## m-ZrO2, v_O–v_O, charge -1, spin 1/2, on the O site with 4 Zr at a mean 2.21 Å and the O site with 4 Zr at a mean 2.21 Å, about Ci symmetry, nucleus: Zr with 7 O at 2.03 to 2.29 Å, 3.93 Å from the atom with the most spin, mean of 2 alike
DD-PBE0 on HSE06 geometries results
remark: hardly checked against measurements for such a metal; the orbital term is left out, and may be large; the isotropic part lacks core polarization
b(⁹¹Zr) (axial hf coupling, A∥ = a + 2b): -0.18 MHz

## the gas-phase reaction Hf(tBu)Cl3 → HfHCl3 + Me2C=CH2
CCSD(T)//PBE0-D3(BJ) results
remark: not checked against measurements
enthalpy of activation at 298 K (one step): 132.1 kJ mol⁻¹

## gas-phase reaction As(OtBu)3 → As(OH)(OtBu)2 + Me2C=CH2
transition-state theory on ωB97M-V//PBE0-D3(BJ) results
remark: not checked against measurements
log10 of the high-pressure-limit unimolecular rate constant k∞ in s⁻¹ at 200 °C: -10.3
log10 of the high-pressure-limit unimolecular rate constant k∞ in s⁻¹ at 300 °C: -6.0
log10 of the high-pressure-limit unimolecular rate constant k∞ in s⁻¹ at 400 °C: -3.0

## intermediate structure of parallel bilayer WS2 halfway between the AbA BcB and AbA CaC configurations, 8 GPa pressure applied perpendicular to the layers, first letter is the lowest site, anion sites in capitals
r2SCAN+rVV10 results
remark: not checked against measurements
generalized stacking fault energy (enthalpy) relative to AbA BcB: 54.44 meV per unit cell
spacing of the atomic planes bounding the van der Waals gap: 2.715 Å

## zinc-blende BP, phosphorus vacancies, defects of charge +1 at 1 × 10²⁰ cm⁻³, no scattering by free electrons or holes
PBEsol (partly with r2SCAN force constants) + T-matrix and Boltzmann transport results
remark: the same calculation in r2SCAN missed its lab check on dopants that give free carriers; from a small supercell, whose images affect the defect strongly; a lower structure may have been missed; this charge state may not be the stable one
drop in κ_lat at room temperature: 72 %
increase in inverse thermal conductivity at room temperature: 5.1 m K/kW

## gas-phase dissociative ionization e⁻ + Zr(NCO)(OMe)3 → Zr(NCO)(OMe)2⁺ + OCH3 + 2 e⁻
B2GP-PLYP-D3(BJ)//ωB97X-D3(BJ) results
remark: not checked against measurements
0 K thermochemical limit for the reaction: 11.32 eV

## 4H hexagonal YAlO3, stress-free
HSE06 on r2SCAN+rVV10 geometries results
remark: not checked against measurements; the 4H hexagonal cell's phonons weren't tested
energy difference ΔE relative to the perovskite structure: 500.0 meV per formula unit

## fluorite CaF2, point defect As_Ca
DFT-r2SCAN results
remark: this charge state isn't settled
As local moment for q = 0 (PAW sphere): 0.49 μ_B
As local moment for q = -2 (PAW sphere): 0.40 μ_B
As local moment for q = -4 (PAW sphere): 0.40 μ_B

## gas-phase dissociative electron attachment e⁻ + InMe(NEtMe) → In(NEtMe) + CH3⁻
ωB97M-V//ωB97X-D3(BJ) results
remark: not checked against measurements
0 K thermochemical limit for the reaction: 0.77 eV

## clean CoSi2(111) surface with Si–Co–Si trilayer termination, surface Si atom (bonded to 3 Co, and to N and Si of the adsorbate; 0.2 Å above the adsorbate-free surface's top heavy atom) beside reacted SiH3(NiPr2) (split into C6H16NSi (on Co and Si) and H (on Co and Si)), adsorption density 0.91 nm⁻²
RPBE ΔSCF on r2SCAN+rVV10 geometries results
remark: its lab check passed, but had no case like this; other products may be lower
Fermi-referenced Si 2p3/2 XPS binding energy calibrated to a single measured peak: 99.46 eV
Si 2p3/2 chemical shift referenced to the substrate's own Si 2p3/2 line: -0.03 eV

## the gas-phase dissociative electron attachment e⁻ + Fe(CO)4(CNMe) → Fe(CO)3(CNMe)⁻ + CO, CNMe: methyl isocyanide
r2SCAN-D4//ωB97X-D3(BJ) results
remark: not checked against measurements; the double hybrid and the other functionals disagree
0 K thermochemical limit for the reaction: -0.18 eV

## monoclinic HfO2 in P21/c, B on Hf's site, net spin 2 μB at charge +1 and 1 μB at charge 0
DD-r2SCAN results
remark: it has rearranged away from the named sites; the same atoms are lower as another defect; such values missed their lab check
effective phonon energy ħΩ in charge state +1, along the +1/0 configuration coordinate: 26 meV
relaxation energy in charge state 0, from the equilibrium geometry of charge state +1: 1.40 eV
dimensionless Huang–Rhys coupling constant S for the defect relaxing in charge state 0 from its charge +1 geometry: 42
effective phonon energy ħΩ in charge state 0, along the +1/0 configuration coordinate: 29 meV
luminescence band width at 0 K for capture of an electron by the defect with charge +1: 0.55 eV

## amorphous multicomponent oxide with In, Ga and Zn cations in a mole ratio of 3:1:2, Ga atom (bonded to 6 O at 1.94 to 2.15 Å), pristine structure from quench run 2
r2SCAN with semicore states results
remark: such values missed their lab check; a learned potential made the glass
quadrupole interaction constant C_Q of the ⁷¹Ga nucleus: 20.0 MHz

## LaIn3 in Pm-3m, #221, r²SCAN geometry
HSE06 + Boltzmann transport with a constant mean free path results
remark: not checked against measurements
[ρ(B) − ρ(0)]/ρ(0) (orbital, B ⊥ J, mean of three axes, Bλ = 100 T nm): 2.0 %
[ρ(B) − ρ(0)]/ρ(0) (orbital, B ⊥ J, mean of three axes, Bλ = 1000 T nm): 42 %
longitudinal orbital magnetoresistance Δρ/ρ at Bℓ = 100 T nm, averaged over three axes: 1.5 %
longitudinal orbital magnetoresistance Δρ/ρ at Bℓ = 1000 T nm, averaged over three axes: 25 %

## methylated amorphous SiO2 with 2.8 Si-CH3/nm² and 1.4 OH/nm² (model of SiOCH), reaction O-[C3H9Si]* + Ru(dmpd)2 → O-Ru(dmpd)* + [C3H9Si]dmpd (Ru(dmpd)2 = bis(2,4-dimethylpentadienyl)ruthenium) at a full inhibitor layer of (dimethylamino)trimethylsilane (bound by SiMe3(NMe2) + H* → SiC3H9* + C2H7N; 0.7 per nm²), 1.45 nm² supercell
ωB97M-V//r2SCAN+rVV10 results
remark: not checked against measurements; from a constrained structure, not a true saddle; one patch of a glass that a learned potential made; the slab may have a lower form
transition-state energy relative to the separated reactants: 2.22 eV
energy barrier with respect to the adsorbed state: 2.96 eV

## amorphous multicomponent oxide with In, Ga and Zn cations in a mole ratio of 1:3:2, O atom (bonded to 2 In, 1 Ga and 1 Zn; to 1 In, 1 Ga and 1 Zn without the defect; 2.75 Å from the defect) at an O vacancy (charge 0; the missing O was bonded to 2 In and 1 Ga; nearest metals Ga at 1.6 Å, In at 1.7 Å, In at 2.2 Å, Zn at 2.7 Å and Ga at 2.7 Å)
DFT-r2SCAN results
remark: such values missed their lab check; a learned potential made the glass
¹⁷O QCC (C_Q): -1.42 MHz
asymmetry parameter of the nuclear quadrupole interaction: 0.80

## gas-phase reaction Si(nPr)Cl3 + NH3 → SiCl3(NH2) + C3H8
ωB97M-V//PBE0-D3(BJ) results
remark: not checked against measurements; the barrier from the reactants' complex may be much higher
ΔH^‡ at 298 K for one step, referenced to isolated reactants: 207.8 kJ mol⁻¹
Gibbs free energy of activation at 298 K and 1 bar (one step, relative to separated reactants): 254 kJ mol⁻¹
Gibbs free energy of activation at 500 K and 1 bar (one step, relative to separated reactants): 285 kJ mol⁻¹
Gibbs free energy of activation at 700 K and 1 bar (one step, relative to separated reactants): 315 kJ mol⁻¹

## reaction SiH3SiH2* → SiH3* + SiH2* on Mo/Si-terminated tetragonal MoSi2(110)
rev-vdW-DF2 results
remark: not checked against measurements; an adsorbate has partly split
reaction energy at infinite separation of the adsorbed species: 0.03 eV

## Ti(NMe2)4 adsorbed on bare bixbyite Y2O3(111), adsorbed as the whole molecule, 0.52 per square nanometre
r2SCAN+rVV10 results
remark: not checked against measurements
E_ads (negative for stable adsorption): -2.73 eV

## Co(0001) (clean surface), reaction Ru(tmm)(CO)3 → C7H5O3Ru* + H* (by C-H scission; Ru(tmm)(CO)3 = tricarbonyl(trimethylenemethane)ruthenium) at a full inhibitor layer of acetylacetone (enol) (bound by Hacac → C5H7O2* + ½ H2; 2.7 per nm²), 1.47 nm² supercell
rev-vdW-DF2//r2SCAN+rVV10 results
remark: not checked against measurements; an unconfirmed saddle; the inhibitors move aside, over an unknown barrier; the top may be a constrained point on the way into the layer
transition-state energy relative to the separated reactants: 1.48 eV
energy barrier with respect to the adsorbed state: 1.92 eV
ETS(inhibited) − ETS(uninhibited), each at its best site: 3.66 eV

## a Si vacancy with added 2 H near the interface of SiO2 on 4H-SiC(11-20), 2.3 Å into the 4H-SiC from interface 1
DFT-HSE06 results
remark: one site in one model; the defect moves or rebonds away from this site; a broken-symmetry spin state; not checked against measurements
−ΔE for the capture of 2 free H atoms, with q = 0 before and after capture: 6.98 eV
binding energy (positive if bound) relative to 2 free H atoms (Fermi level at the VBM of 4H-SiC): 4.01 eV

## an isolated pair of neutral Na and Au atoms, lowest electronic state found, classical scattering by the repulsive part of the potential, by centre-of-mass energy
scalar-relativistic PBE0 results
remark: not checked against measurements
σm at 100 eV: 3.79 Å²
σm at 300 eV: 2.27 Å²
σm at 1000 eV: 1.17 Å²
σm at 3000 eV: 0.584 Å²

## the aqueous equilibrium [Co(NO3)(H2O)5]⁺ ⇌ [Co(NO3)(OH)(H2O)4] + H⁺, ligand, in any protonation state: nitrate
ωB97M-V/C-PCM//B3LYP-D4 with no outer waters and a literature proton hydration energy results
remark: the same calculation in ωB97M-V/SMD missed its lab check
−log Ka at 25 °C: 8.6

## YAuAl in Pnma, #62, r2SCAN-relaxed structure, b < a < c
r2SCAN + spin-orbit coupling + Boltzmann transport with a constant mean free path results
remark: the same calculation in r2SCAN missed its lab check; a component's sign depends on the scattering that is assumed; so anisotropic that a polycrystal's value can lie far from the mean
ordinary RH at 295 K (H ∥ a, low-field limit, negative if electron-like): 4.79 ×10⁻¹⁰ m³/C
low-field ordinary Hall constant at 295 K for a field applied along the b direction (positive if hole-like): -2.20 ×10⁻¹⁰ m³/C
RH (ordinary, B → 0, B ∥ c, T = 295 K, negative if electron-like): 2.28 ×10⁻¹⁰ m³/C
directional mean of the ordinary Hall coefficient for ωcτ ≪ 1 at 295 K (RH < 0 for electrons): 1.62 ×10⁻¹⁰ m³/C

## gaseous BH2Me, name: methylborane
ωB97X-D3(BJ) results
center–ligand internuclear distance R(B–H): 1.199 Å
B–C distance: 1.558 Å
C-B-H bond angle: 121 degrees
θ(H–B–H): 118 degrees

## wurtzite AlN in P63mc, W on Al's site, in its lowest form at each charge
DFT-r2SCAN results
remark: not checked against measurements
lowest diagonal component of the elastic dipole tensor in its principal axes, for charge state +2 and a Fermi level at the valence band edge (positive if it swells the crystal): 2.0 eV
elastic dipole P_mid (intermediate eigenvalue, positive for outward expansion of the crystal), charge +2, EF = VBM: 4.4 eV
largest principal value of the elastic dipole tensor in charge state +2 with the Fermi level at the VBM (positive for lattice expansion): 15.2 eV

## a-InGaZnO4 cooled at a rate of 3 × 10¹² K/s, In atom (bonded to 6 O; 3.28 Å from the defect) at interstitial H (charge -1; as H on metal; nearest metals In at 1.9 Å, Zn at 1.9 Å, Zn at 2.5 Å, In at 3.2 Å and In at 3.3 Å)
LAK on r2SCAN geometries results
remark: such values missed their lab check, which had only other elements; a learned potential made the glass; usually not the lowest form at this charge; includes a lasting rearrangement of the glass
C_Q(¹¹⁵In): -312 MHz

## gaseous B(CH2tBu)Cl2, name: dichloro(neopentyl)borane
PBE0-D3(BJ)//ωB97X-D3(BJ) results
remark: not checked against measurements
EA_adiab: 0.25 eV
vertical detachment energy (VDE) of the anion: 1.29 eV

## Ba in Im-3m, #229, r²SCAN geometry
r2SCAN + spin-orbit coupling results
remark: the structure isn't fully relaxed
ρ₀λ product (constant mean free path approximation): 25.8 ×10⁻¹⁶ Ω m²

## α-Al2O3 in R-3c, #167, point defect Sn_Al, q = +1, without phonon-carrier scattering, orientational average
PBEsol (partly with r2SCAN force constants) + T-matrix and Boltzmann transport results
remark: the same calculation in r2SCAN missed its lab check on dopants that give free carriers; the defect's scattering is probably a little low
number density of defects degrading the 300 K lattice thermal conductivity by 10%: 2.5e+19 per cm³
number density of defects degrading the 300 K lattice thermal conductivity by 50%: 4.6e+20 per cm³

## the second intermediate in the aqueous cleavage of the Si-N bond of SiH(OH)2-NHSiH3 (a cluster model of silicon nitride) by water (helped by H3PO4), 3 further explicit waters, etchant at 1 mol/L, associative path; at this point: adduct
ωB97M-V/SMD//B3LYP-D4 results
bond order (Wiberg) of the Si–N linkage to the departing fragment: 0.36
IAO charge on the central Si atom: 1.60 e
intrinsic atomic orbital (IAO) charge of the departing nitrogen: -0.94 e

## CH4 adsorbed on a freestanding MoS2 monolayer with one S vacancy per 16 top-layer S sites, adsorbed as the whole molecule, 0.72 per square nanometre
HSE06-D3//r2SCAN+rVV10 results
remark: not checked against measurements
E_ads (negative for stable adsorption): -0.24 eV